Calculated properties

the dissociation of SiH3Cl* into SiH3* and Cl* on the Si-terminated (112) surface of tetragonal WSi2 precovered with 8.0 Cl atoms/nm² (simulation cell of 1.24 nm² in the surface plane) was studied in RPBE//rev-vdW-DF2 (remark: the layer has a lower arrangement that the search missed; the surface itself rearranges; may include a further rebuilding of the surface), where its E_TS relative to the gas-phase reactant equals 3.51 eV and its coverage-induced shift of the transition-state energy from its clean-surface value, both relative to the gas phase equals 2.91 eV. the reaction Rh(C2H4)2(acac)* → Rh(CH3C(O)CHC(CH2)O)(C2H4)2* + H* on Rh(111) precovered with 10.2 H per nm² (1.57 nm² cell, acac: acetylacetonate) was studied in rev-vdW-DF2 (remark: this method missed its lab check on clean surfaces' barriers; any barrier to entering the layer is left out), where its E_TS relative to the gas-phase reactant equals -1.61 eV. the reaction NiCp(NO)* → Ni(cyclo[CCHCHCHCH])(NO)* + H* on Al/Ni-terminated NiAl(110) precovered with 4.3 C2H5 per nm² (0.94 nm² cell) was studied in optB88-vdW//rev-vdW-DF2 (remark: the same calculation in rev-vdW-DF2 missed its lab check on clean surfaces' barriers; the barrier may be too high, as the path starts above the reactants' lowest state; the layer rearranges into a higher form than its reference, and a lower one may exist), where its E_TS relative to the gas-phase reactant equals 0.28 eV and its coverage-induced shift of the transition-state energy from its clean-surface value, both relative to the gas phase equals 0.85 eV. the reaction CH3CH2OH* → CH3CH2O* + H* on Ru(0001) precovered with 1.3 dmpd per nm² (1.59 nm² cell, dmpd: 2,4-dimethylpentadienyl) was studied in optB88-vdW//rev-vdW-DF2 (remark: the same calculation in rev-vdW-DF2 missed its lab check on clean surfaces' barriers; any barrier to entering the layer is left out), where its E_TS relative to the gas-phase reactant equals -0.11 eV. Within r²SCAN+rVV10//rev-vdW-DF2, the reaction AlH3(N(CH3)3)* → AlH2(N(CH3)3)* + H* on Al-terminated Al3Ti(110) precovered with 17.9 Ti per nm² (simulation cell of 1.4 nm² in the surface plane) (remark: the same calculation in rev-vdW-DF2 missed its lab check on clean surfaces' barriers; the surface itself rearranges; the program warned about an electronic state; the top lies below the separated reactants or products) is found to have an E_TS relative to the gas-phase reactant of -4.56 eV and a coverage-induced shift of the transition-state energy from its clean-surface value, both relative to the gas phase of -2.94 eV. Within RPBE//rev-vdW-DF2, Ni(CO)4* → Ni(CO)3* + CO* on NiSi2(111) with Si termination and a N(CH3)2 precoverage of 2.6 per nm² (simulation cell of 1.15 nm² in the surface plane) is found to have an E_TS relative to the gas-phase reactant of 2.37 eV. the reaction Cu(dmap)2* → Cu(dmap)* + dmap* on Al-terminated θ-CuAl2(001) precovered with 2.7 C2H5 per nm² (1.83 nm² cell, dmap: 1-dimethylamino-2-propoxide) was studied in optB88-vdW//rev-vdW-DF2 (remark: the same calculation in rev-vdW-DF2 missed its lab check on clean surfaces' barriers; the saddle has no imaginary mode on a rigid slab; the surface itself rearranges), where its E_TS relative to the gas-phase reactant equals -5.08 eV. Within RPBE//rev-vdW-DF2, the reaction Si3H8* → SiH3SiH2* + SiH3* on Si-terminated MnP-type RhSi(011) (axes b < a < c) precovered with 4.4 PF3 per nm² (1.58 nm² cell) (remark: only an estimate, as no saddle converged) is found to have an E_TS relative to the gas-phase reactant of 1.63 eV. Within RPBE//rev-vdW-DF2, the formation of SiH2N(CH3)2* and H* from SiH3N(CH3)2* on the Ni/Si-terminated NiSi(111) slab with N(CH3)2 preadsorbed at a surface density of 3.5 nm⁻² (simulation cell of 1.16 nm² in the surface plane) (remark: the barrier may be far too high, as the path may not begin at the reactant's lowest pose; getting through the layer probably has a higher barrier) is found to have an E_TS relative to the gas-phase reactant of 1.87 eV. Within optB88-vdW//rev-vdW-DF2, the reaction Mo((CH3)3CN)2(N(CH3)2)2* → Mo((CH3)3CN)(N(CH3)2)2* + (CH3)3CN* on Si-terminated tetragonal MoSi2(112) precovered with 19.4 Mo per nm² (simulation cell of 1.65 nm² in the surface plane) (remark: the same calculation in rev-vdW-DF2 missed its lab check on clean surfaces' barriers; only an estimate, as no saddle converged) is found to have an E_TS relative to the gas-phase reactant of -5.80 eV. Within r²SCAN+rVV10//rev-vdW-DF2, the reaction Si2H6* → 2 SiH3* on Si-terminated TaSi2(10-12) precovered with 9.2 Cl per nm² (1.53 nm² cell) (remark: the same calculation in rev-vdW-DF2 missed its lab check on clean surfaces' barriers; the layer has a lower arrangement that the search missed; the surface itself rearranges; counts from the reactant's rearranged layer; the top may be too high, as its layer is in a higher form than the reactant's; may include a further rebuilding of the surface; the layer is metastable; only an estimate, as no saddle converged) is found to have an E_TS relative to the gas-phase reactant of 2.63 eV. the reaction HCOOH* → HCO* + OH* on Mo(110) precovered with 6.2 O per nm² (1.12 nm² cell) was studied in rev-vdW-DF2 (remark: this method missed its lab check on clean surfaces' barriers; the layer rearranges into a higher form than its reference, and a lower one may exist; any barrier to entering the layer is left out), where its E_TS relative to the gas-phase reactant equals -0.97 eV.